crystal & space group & system & functional & triaxial stiffness 3B (3 times the bulk modulus of elasticity) [GPa] \\
\hline
Ge & Fd-3m & in hydrostatic tension & DFT (r2SCAN) & 213 \\
AlN & P6$_3$mc & wurtzite structure, in hydrostatic tension & DFT (r2SCAN) & 635 \\
Al2O3 & R-3c & corundum-type structure, in hydrostatic tension & DFT (r2SCAN) & 776 \\